DFT results

Calculations on Os replacing Zr (OsZr) in baddeleyite (ZrO2) (total magnetization (μB): 1 for q = -3, 0 for q = -4, metastable minimum for q = -4) with DFT-HSE06 (remark: one charge is never the lowest (negative U); it has rearranged away from the named sites; such values missed their lab check) yield a Franck–Condon shift dFC in charge state -3, from the geometry of charge state -4 of 0.80 eV, a HR factor, q = -3, starting at the q = -4 geometry of 17, an effective mode energy in charge state -3, one-dimensional -3/-4 configuration coordinate of 37 meV, a Franck–Condon shift dFC in charge state -4, from the geometry of charge state -3 of 0.72 eV, a HR factor, q = -4, starting at the q = -3 geometry of 16 and an effective mode energy in charge state -4, one-dimensional -3/-4 configuration coordinate of 36 meV.